DFT results

crystal  case  method  remark  effective coordination number (ECN) of vanadium  Δr_max(V) from the ideal site [Å]  average In bond length [Å]  minimum bond length around In [Å]  effective coordination number (ECN) of indium  Δr_max(In) from the ideal site [Å]
anatase TiO2 co-doped with 1 In and 1 V on Ti sites per 16 formula units  space group P1, fully optimized lattice, most stable atomic arrangement found  r2SCAN+rVV10  not checked against measurements  4.8  0.28  2.113  2.046  5.9  0.05